First-principles data

compound, case, theory, remark, "final-state energy with products adsorbed, relative to reactants at infinite separation [eV]"
bare Ru(0001), "reaction [CHO2]* + HfCl4 → Cl* + [CHO2]HfCl3* at a full inhibitor layer of HCOOH (bound by HCOOH → CHO2* + ½ H2; 7.6 per nm²), 1.57 nm² cell", r2SCAN+rVV10, not checked against measurements, -1.22